With DFT (r2SCAN), we obtain for a Ga atom (with a share of the trapped electrons; neighbours O at 1.88, 1.97 and 2.03 Å; nearest metal Ga at 2.52 Å; 1.51 Å from the defect) at an O vacancy with one H 2.2 Å away (charge -1; as H on metal; the missing O was bonded to 3 Ga; the metals nearest to the vacant site are Ga at 1.5 Å, Ga at 1.6 Å, Ga at 2.2 Å, In at 3.2 Å and Ga at 3.4 Å) in amorphous In-Ga mixed oxide with a molar In-to-Ga ratio of 1:5 (remark: such values missed their lab check; a learned potential made the glass; metals trap two of the electrons, and in HSE06 such forms are almost never as stable as charge +1) a quadrupole coupling C_Q of ⁷¹Ga of 23.7 MHz and a field-gradient asymmetry η of 0.70.